HSE06 predicts that Cd2Zn2STe3 (space group R3m) has a calculated smallest valence-to-conduction band gap at the same k-point of 0.936 eV.
PBEsol+SOC gives CsRbWO4 (space group I-4) a calculated smallest valence-to-conduction band gap at the same k-point of 4.330 eV.
HSE06+D3(BJ) predicts that C10H8N2S (space group P-1) (under an applied pressure of 3 GPa) has a calculated smallest valence-to-conduction band gap at the same k-point of 4.047 eV and a hole effective mass (harmonic mean over directions) of 2.442 m_0.
HSE06+D3(BJ) gives C6H16Cu2N2O12 (space group P-1) (at 1 GPa) a calculated smallest valence-to-conduction band gap at the same k-point of 0.741 eV.
evGW0@r²SCAN gives Be4Zn2Se5Te (space group P3m1) (+1% biaxial strain in the (0001) plane, other dimensions held) a calculated smallest valence-to-conduction band gap at the same k-point of 3.412 eV.
HSE06+D3 gives W2TiS5Te (space group Cm) (biaxially strained by -1% in the (001) plane) a calculated smallest valence-to-conduction band gap at the same k-point of 0.830 eV, an elastic strain energy of 1.700 meV per atom and an average in-plane stress (tensile positive) of -1.202 GPa.
MN15 predicts that In3Al2As4Sb (space group R3m) has a calculated smallest valence-to-conduction band gap at the same k-point of 1.859 eV.
r²SCANh predicts that LiLuO2 (space group I4_1/amd) (biaxially strained by +0.75% in the (110) plane) has a calculated smallest valence-to-conduction band gap at the same k-point of 5.465 eV.